Relaxed structures from a DFT study of one impact of a neutral 5 eV F atom on a free monolayer of h-BN; incident along the normal, on a line that passes 0.71 Å from B at the top and 0.73 Å from N at the top

They can include metastable forms, forms that only their symmetry keeps from distorting, and reference structures, such as a clean host or a free molecule. Many lattices were held, and may come from another functional. Learned potentials proposed many of the starting structures, and made any amorphous part.

A slab after an impact (75 B, 1 F and 75 N atoms, net moment 1 μB), relaxed in r2SCAN:
151
Lattice="18.7539 -10.8276 0 0 21.6552 0 0 0 14" pbc="T T F"
N 17.5 -10.102 1.941
N 18.751 9.383 1.928
B 17.502 10.109 1.939
B 0 18.769 1.944
B 16.252 -9.381 1.968
N 16.254 -7.936 1.992
B 15.005 -7.215 2.035
B 17.508 -7.215 1.999
N 17.505 -5.768 2.007
B 16.256 -5.048 2.049
N 6.256 -3.608 2.019
B 5.005 -2.885 1.99
B 7.506 -2.886 2.047
N 2.502 -1.441 2.006
N 5.007 -1.444 1.976
N 7.507 -1.442 2.023
B 1.248 -0.713 1.999
B 3.756 -0.71 2.024
B 6.256 -0.721 1.994
N 6.258 0.723 1.985
N 8.757 0.724 2.041
B 0.005 1.443 2.005
B 4.997 1.44 2.036
B 7.504 1.444 2.012
N -0.001 2.892 2.013
N 5.004 2.891 2.03
N 7.505 2.889 2.023
B 1.259 3.611 2.031
B 3.743 3.61 2.038
B 6.25 3.61 2.021
N 1.251 5.061 1.979
N 3.753 5.06 1.985
N 6.252 5.057 2.023
N 16.255 5.056 2.038
B 0.002 5.781 1.999
B 2.502 5.78 1.994
B 5.001 5.778 2.012
B 17.505 5.778 1.996
N 0.001 7.226 2.029
N 2.503 7.225 2.02
N 5.003 7.224 2.038
N 15.002 7.223 2.017
N 17.502 7.221 1.957
B 1.251 7.945 2.046
B 16.252 7.944 1.971
N 13.752 9.389 2.041
N 16.251 9.388 1.954
B 15.001 10.111 1.992
N 14.999 11.555 1.992
N 0.001 15.883 2.005
N 2.503 15.885 2.013
N 5.004 15.883 2.043
B 1.252 16.606 1.991
B 3.754 16.606 2.011
N 1.252 18.049 1.97
N 3.754 18.048 1.987
B 2.503 18.775 1.985
N 13.754 -7.936 2.065
B 12.505 -7.215 2.131
N 15.005 -5.771 2.063
B 8.755 -5.052 2.128
B 13.756 -5.05 2.125
N 8.755 -3.608 2.1
N 16.255 -3.604 2.088
B 10.005 -2.884 2.127
B 15.005 -2.883 2.142
B 17.505 -2.882 2.084
N 10.006 -1.441 2.11
N 17.505 -1.439 2.133
B 8.756 -0.719 2.057
N 1.236 0.716 2.072
N 3.765 0.718 2.107
B 10.004 1.446 2.101
B 17.505 1.448 2.145
N 2.501 2.906 2.111
N 10.004 2.89 2.106
N 17.506 2.891 2.104
B 8.752 3.611 2.072
B 11.253 3.612 2.144
B 13.755 3.613 2.148
B 16.255 3.613 2.099
N 8.752 5.055 2.095
N 13.754 5.057 2.113
B 7.501 5.777 2.072
B 10.001 5.777 2.136
B 12.503 5.777 2.129
B 15.004 5.779 2.055
N 7.503 7.221 2.107
N 12.503 7.222 2.114
B 3.753 7.945 2.052
B 6.253 7.943 2.099
B 11.253 7.944 2.145
B 13.753 7.945 2.057
N 1.252 9.388 2.092
N 3.753 9.387 2.098
B 0.001 10.11 2.125
B 2.502 10.109 2.106
B 5.002 10.108 2.139
B 12.502 10.11 2.101
N 0.002 11.554 2.143
N 2.502 11.553 2.124
N 12.502 11.553 2.104
B 1.251 12.276 2.116
B 3.752 12.275 2.129
B 13.751 12.276 2.052
N 1.252 13.719 2.08
N 3.753 13.718 2.097
B 0.001 14.441 2.061
B 2.503 14.442 2.061
B 5.003 14.44 2.097
N 7.504 15.882 2.112
B 6.255 16.604 2.058
N 10.005 -5.772 2.168
N 12.506 -5.771 2.154
B 11.255 -5.051 2.167
N 11.255 -3.606 2.165
N 13.755 -3.606 2.158
B 12.506 -2.884 2.171
N 12.504 -1.44 2.181
N 15.005 -1.439 2.178
B 11.254 -0.718 2.151
B 13.754 -0.719 2.189
B 16.255 -0.717 2.168
N 11.254 0.726 2.156
N 13.755 0.725 2.193
N 16.255 0.727 2.178
B 12.504 1.447 2.178
B 15.004 1.448 2.179
N 12.505 2.892 2.169
N 15.005 2.892 2.155
N 11.253 5.057 2.15
N 10.003 7.221 2.158
B 8.752 7.943 2.151
N 6.253 9.386 2.151
N 8.754 9.387 2.181
N 11.253 9.388 2.156
B 7.502 10.109 2.18
B 10.003 10.109 2.18
N 5.002 11.552 2.159
N 7.502 11.553 2.192
N 10.004 11.553 2.188
B 6.252 12.275 2.171
B 8.753 12.274 2.192
B 11.254 12.275 2.156
N 6.253 13.718 2.152
N 8.755 13.717 2.182
N 11.256 13.718 2.168
B 7.504 14.439 2.151
B 10.005 14.439 2.176
B 2.494 1.442 2.557
F 2.463 1.421 3.993
